{"compound": "TiRh3", "space_group": "Pm-3m", "system": "neutral Ti vacancy, Ti-rich environment, 32 atoms per supercell", "method": "GGA-PBEsol", "formation energy [eV]": 5.12}
{"compound": "Hf4Zr4C3N5", "space_group": "P1", "system": "neutral C vacancy (next to 3 Hf and 3 Zr), 32-atom simulation cell, with respect to the elemental phases", "method": "r2SCAN+D3(BJ)", "remark": "doubtful: it includes the strain energy of another functional's geometry", "formation energy [eV]": 2.04}
{"compound": "GeSi4", "space_group": "R3m", "system": "neutral Si interstitial, 30-atom cell, Ge-rich", "method": "GGA-PBEsol", "remark": "doubtful", "formation energy [eV]": 3.21}
{"compound": "TaW2MoSe8", "space_group": "Pmm2", "system": "neutral W-on-Se antisite (site 1 of 4), 24-atom simulation cell, with respect to the elemental phases", "method": "PET-OMat-S (machine-learned potential)", "remark": "doubtful: it includes the strain energy of another functional's geometry", "formation energy [eV]": 4.75}
{"compound": "Ba2OS", "space_group": "R-3m", "system": "neutral O vacancy, 28-atom simulation cell, with respect to the elemental phases", "method": "SevenNet-0 (machine-learned potential)", "formation energy [eV]": 4.76}
{"compound": "ordered CdS0.25Se0.75", "space_group": "Cm", "system": "neutral Se-on-S antisite, 32-atom simulation cell, with respect to the elemental phases", "method": "MACE-MPA-0 (machine-learned potential)", "formation energy [eV]": -0.01}
{"compound": "Zr3C2", "space_group": "R-3c", "system": "neutral native C interstitial, C-rich environment, 30 atoms per supercell", "method": "MACE-MPA-0 (machine-learned potential)", "formation energy [eV]": -1.17}
{"compound": "ordered Mg0.5Cd0.5S", "space_group": "P3m1", "system": "neutral Mg vacancy, 36-atom simulation cell, with respect to the elemental phases", "method": "r²SCAN", "formation energy [eV]": 6.51}
{"compound": "Na2PtC2", "space_group": "P-3m1", "system": "neutral C vacancy, 30-atom simulation cell, with respect to the elemental phases", "method": "GGA-PBE", "formation energy [eV]": 4.02}
{"compound": "Fe2Co3Ni3", "space_group": "P-4m2", "system": "neutral H interstitial defect, 32-atom simulation cell, with respect to the elemental phases", "method": "DFT-LDA", "formation energy [eV]": -0.20}
{"compound": "chalcopyrite zinc silicon phosphide", "system": "neutral P-on-Zn antisite, 32-atom simulation cell, with respect to the elemental phases", "method": "BLYP+D3(BJ)", "remark": "doubtful", "formation energy [eV]": 3.28}
{"compound": "ZrTa3C4", "space_group": "Pm-3m", "system": "neutral C vacancy (next to 6 Ta), 32-atom cell, from the pure elements", "method": "AM05", "remark": "doubtful: it includes the strain energy of another functional's geometry", "formation energy [eV]": 0.13}
{"compound": "Ge5SiN8", "space_group": "I-4", "system": "neutral Ge vacancy (site 1 of 2), 28-atom cell, from the pure elements", "method": "PET-OMat-S (machine-learned potential)", "formation energy [eV]": 7.65}
{"compound": "Hg4STe3", "space_group": "Pmm2", "system": "neutral Te-on-S antisite, 32-atom cell, from the pure elements", "method": "PET-OMAD-S (machine-learned potential)", "formation energy [eV]": 0.05}
{"compound": "Pb3ZrTi2O9", "space_group": "Pm", "system": "neutral Pb vacancy (6-fold site), 30-atom simulation cell, with respect to the elemental phases", "method": "GGA-PBEsol", "formation energy [eV]": 3.76}
{"compound": "ordered Hf0.5Ti0.5Si2", "space_group": "F222", "system": "neutral C interstitial defect, 36-atom simulation cell, with respect to the elemental phases", "method": "MACE-MPA-0 (machine-learned potential)", "formation energy [eV]": 2.03}
{"compound": "Li2CdSnGe2", "space_group": "R3m", "system": "neutral Li vacancy (10-fold site), 24-atom cell, from the pure elements", "method": "GGA-PBEsol", "formation energy [eV]": 1.15}
{"compound": "silicon carbide (SiC)", "space_group": "P3m1", "system": "neutral O interstitial defect, 40-atom simulation cell, with respect to the elemental phases", "method": "GGA-PBEsol", "formation energy [eV]": 0.96}
{"compound": "2H-molybdenum ditelluride", "space_group": "P63/mmc", "system": "neutral Mo-on-Te antisite, -2% biaxial (0001) strain, 24-atom supercell, Te-rich conditions", "method": "rev-vdW-DF2", "remark": "doubtful", "formation energy [eV]": 4.76}
{"compound": "LaPd2Ga3", "space_group": "P6/mmm", "system": "neutral native Ga interstitial, 36-atom simulation cell, with respect to the elemental phases", "method": "RPBE", "remark": "doubtful: it includes the strain energy of another functional's geometry", "formation energy [eV]": 2.17}
{"compound": "Mg3GaAlO6", "space_group": "R3m", "system": "neutral Ga vacancy, 44-atom simulation cell, with respect to the elemental phases", "method": "r2SCAN+D3(BJ)", "remark": "doubtful: it includes the strain energy of another functional's geometry", "formation energy [eV]": 9.52}
{"compound": "ordered Ta0.75Nb0.25C", "space_group": "P4/mmm", "system": "neutral C vacancy (next to 6 Ta), 32-atom simulation cell, with respect to the elemental phases", "method": "GGA-PBE", "formation energy [eV]": 0.71}
{"compound": "Sb2STe2", "space_group": "P3m1", "system": "neutral Te vacancy (site 2 of 6), 45-atom cell, from the pure elements", "method": "PBE+D3", "remark": "doubtful: it includes the strain energy of another functional's geometry", "formation energy [eV]": 1.38}
{"compound": "GeSi5C5Sn", "space_group": "Cm", "system": "neutral Si vacancy (site 4 of 5), 36-atom simulation cell, with respect to the elemental phases", "method": "GGA-PBE", "remark": "doubtful: it includes the strain energy of another functional's geometry", "formation energy [eV]": -1.10}
{"compound": "ordered Na0.5Li0.5Ga4", "space_group": "C2/m", "system": "neutral native Li interstitial, 30-atom simulation cell, with respect to the elemental phases", "method": "GGA-PBE", "remark": "doubtful: it includes the strain energy of another functional's geometry", "formation energy [eV]": -0.03}
{"compound": "Ti6AlSiC4", "space_group": "P-6m2", "system": "neutral H interstitial defect, 48-atom simulation cell, with respect to the elemental phases", "method": "r²SCAN", "formation energy [eV]": -0.21}
{"compound": "LiNO3", "space_group": "R-3c", "system": "neutral N-on-Li antisite, 40-atom cell, from the pure elements", "method": "PBEsol+D3", "remark": "doubtful: it includes the strain energy of another functional's geometry", "formation energy [eV]": 9.79}
{"compound": "molybdenum sulfide selenide (MoSeS)", "space_group": "P-3m1", "system": "neutral Mo vacancy (next to 6 Se), 36-atom simulation cell, with respect to the elemental phases", "method": "DFT-LDA", "remark": "doubtful: it includes the strain energy of another functional's geometry", "formation energy [eV]": 5.55}
{"compound": "aluminum arsenide (AlAs)", "system": "neutral Al-on-As antisite, Al-rich environment, 32 atoms per supercell", "method": "PBE+D3(BJ)", "remark": "doubtful: it includes the strain energy of another functional's geometry", "formation energy [eV]": 3.13}
{"compound": "titanium carbide (TiC)", "space_group": "P63/mmc", "system": "neutral C vacancy, C-rich environment, 32 atoms per supercell", "method": "DFT-LDA", "remark": "doubtful: it includes the strain energy of another functional's geometry", "formation energy [eV]": 1.90}
{"compound": "ordered In0.25Ga0.75Sb", "space_group": "Amm2", "system": "neutral Sb vacancy (next to 4 Ga), 32-atom simulation cell, with respect to the elemental phases", "method": "r²SCAN", "formation energy [eV]": 3.42}
{"compound": "LiAgTa2Te6", "space_group": "C2/m", "system": "neutral Te vacancy (next to 2 Ag, 3 Ta and 7 Te), 30-atom simulation cell, with respect to the elemental phases", "method": "GGA-PBEsol", "formation energy [eV]": 1.65}